Computed values

underdense amorphous InGaZnO$_4$ of density 4.75 g/cm³, O atom (bonded to 2 Ga and 1 Zn; 3.67 Å from the defect) at interstitial H (charge +1; as a hydroxyl; nearest metals Ga at 2.4 Å, In at 2.6 Å, Zn at 2.8 Å, Ga at 3.2 Å and Zn at 3.3 Å) / HSE06 on r2SCAN geometries (remark: such values missed their lab check; a learned potential made the glass) / electric quadrupole coupling constant C_Q of the O-17 nucleus -5.29 MHz